Calculated properties

Formula; System; Theory; Remark; Result
aluminum arsenide; vacancy–Be defect pair (V_As–Be_Al), charge +2, atom: Be with 3 As at 2.21 Å, part of the defect; r²SCAN ΔSCF; "such values missed their lab check, which had only other elements; one k-point can split like atoms by about 0.3 eV; functionals differ on Be's initial-state shifts"; initial-state part of the Be 1s shift (relative to Be on Al's site at charge -1) 1.13 eV
bromellite (beryllium oxide); oxygen divacancy (V_O–V_O), charge 0, atom: Be with 2 O at 1.65 Å, 1.6 Å from the defect; r²SCAN ΔSCF; "such values missed their lab check, which had only other elements; functionals differ on Be's initial-state shifts"; "initial-state part of the Be 1s shift (relative to the perfect crystal) 0.27 eV; final-state (screening) part of the Be 1s shift (relative to the perfect crystal) -1.36 eV"